DFT results

Cu2MnSnTe2S2 (space group C2) was studied in r2SCAN meta-GGA, where its electron mass (at 14° from a) equals 0.14 m_e, its electron mass (along b) equals 0.21 m_e and its electron mass (at 14° from the normal to the ab plane) equals 0.29 m_e.

RaV2(P2O7)2 (space group P-1) was studied in r2SCAN+U, where its electron mass (along a) equals 6.0 m_e.